{"compound": "orthorhombic barium metatitanate", "method": "rigid-ion Morse (force field)", "remark": "doubtful", "minimum optical phonon frequency ω_min at the Γ point (imaginary modes negative) [cm-1]": 191.5}
{"compound": "Sc2YGaN4", "space_group": "Pmmm", "system": "cell parameters taken from Sc2InGaN4", "method": "PET-OMat-S (machine-learned potential)", "minimum optical phonon frequency ω_min at the Γ point (imaginary modes negative) [cm-1]": -60.98}
{"compound": "ordered Hf0.5Zr0.5PI", "system": "sheet", "method": "PET-OMat-S (machine-learned potential)", "minimum optical phonon frequency ω_min at the Γ point (imaginary modes negative) [cm-1]": 24.49}
{"compound": "ordered Sc0.5Al0.5N", "space_group": "P3m1", "system": "20 GPa", "method": "DFT-r2SCAN", "minimum optical phonon frequency ω_min at the Γ point (imaginary modes negative) [cm-1]": 154.4, "average electronic part of the relative permittivity": 5.592, "long-wavelength index of refraction (isotropic average)": 2.365, "optical birefringence (extraordinary minus ordinary)": 0.098}
{"compound": "hexagonal close-packed aluminium", "system": "-0.8% isotropic strain within the (0001) plane", "method": "MEAM (force field)", "minimum optical phonon frequency ω_min at the Γ point (imaginary modes negative) [cm-1]": 118.6}
{"compound": "NaTl-type LiGa", "method": "PBEsol+D3(BJ)", "minimum optical phonon frequency ω_min at the Γ point (imaginary modes negative) [cm-1]": 190.8}
{"compound": "Ga4PSb2As", "space_group": "Pm", "method": "DFT-PBEsol", "minimum optical phonon frequency ω_min at the Γ point (imaginary modes negative) [cm-1]": 46.57}
{"compound": "BSb (boron antimonide)", "system": "sheet", "method": "DFT-PBEsol", "minimum optical phonon frequency ω_min at the Γ point (imaginary modes negative) [cm-1]": 100.5}
{"compound": "Li7VO6", "space_group": "R3", "method": "DFT-PBEsol", "minimum optical phonon frequency ω_min at the Γ point (imaginary modes negative) [cm-1]": 176.4, "average electronic part of the relative permittivity": 4.629, "long-wavelength index of refraction (isotropic average)": 2.151}
{"compound": "cubic barium zirconium oxide", "system": "+1.5% isotropic strain within the (001) plane", "method": "rigid-ion Morse (force field)", "minimum optical phonon frequency ω_min at the Γ point (imaginary modes negative) [cm-1]": 128.3}
{"compound": "NbMoCN", "space_group": "P3m1", "method": "PET-MAD-S 1.6 (machine-learned potential)", "minimum optical phonon frequency ω_min at the Γ point (imaginary modes negative) [cm-1]": 153.6}
{"compound": "SnO (tin(II) oxide)", "space_group": "Pmn21", "method": "DFT (LDA)", "minimum optical phonon frequency ω_min at the Γ point (imaginary modes negative) [cm-1]": 99.59}